First-principles data

Within ωB97X, CBr$_3$F$_3$Ge (space group C2/m) (at p = 1 GPa) is found to have a calculated E$_{gap}$ of 9.68 eV. Mn$_3$B$_4$ (space group Immm) ((100) plane strained biaxially by -2.4%, remaining dimensions unchanged) was studied in r²SCAN-L, where its calculated E$_{gap}$ equals 0.00 eV. As measured, unstrained Mn3B4 (Immm) has a band gap of 0 eV (metallic, no gap). CuYO$_3$ (space group R$\bar{3}$c) was studied in DFT-r2SCAN, where its calculated E$_{gap}$ equals 0.00 eV. Within r²SCAN+rVV10, RuLiO$_3$ (space group R$\bar{3}$) (remark: doubtful: the gap is so narrow that the bands may be crossed or inverted) is found to have a calculated E$_{gap}$ of 0.02 eV. Within TM, C6H18B3Cl6N3Ge3 (space group R3c) (on the lattice of C6H18B3Cl6N3Si3) is found to have a calculated E$_{gap}$ of 4.84 eV. alpha-CF4 (space group C2/c) was studied in HSE06+D3, where its calculated E$_{gap}$ equals 11.81 eV. Rh2O3(II)-type Fe2O3 (space group Pbcn) (+1% uniaxial strain along [100]) was studied in DFT-PBEsol, where its calculated E$_{gap}$ equals 0.00 eV. As measured, unstrained Fe2O3 (hematite, R-3c) has a band gap of 2.2 eV. TiSnTaS6 (space group P3m1) (on the lattice of TiSnTaSe6) was studied in HSE06+D3(BJ), where its calculated E$_{gap}$ equals 0.00 eV. Within mBEEF, Ta4FeCu3 (space group Pmmm) is found to have a calculated E$_{gap}$ of 0.00 eV. Al$_4$In$_2$As$_5$Sb (space group P3m1) was studied in DFT-HSE06, where its calculated E$_{gap}$ equals 1.14 eV. NbTaBi$_2$O$_8$ (space group P2/c) was studied in LC-ωPBE, where its calculated E$_{gap}$ equals 8.99 eV. Ga$_2$La (space group P6/mmm) was studied in MGGAC, where its calculated E$_{gap}$ equals 0.00 eV. Measurements on it find a band gap of 0 eV (a metal, no gap).